First-principles data

1. Y$_3$GaSi$_3$ [Imm2, no. 44], neutral Ga-on-Si antisite defect (3-fold site), 35-atom cell: r2SCAN mean density of states in a window of roughly ±0.4 eV centred on E$_F$ 0.430 states/eV per atom